compound & case & method & remark & E(+4/+3) - E_VBM [eV] & E_CBM - E(+4/+3) [eV] \\
\hline
aluminum nitride & Mo at an interstitial site (Moᵢ) & DD-RSH-CAM & a lower state may be missing; less sure for a partly filled d or f shell; the guest may have taken a host atom's site; this method missed its lab check & 0.98 & 5.41 \\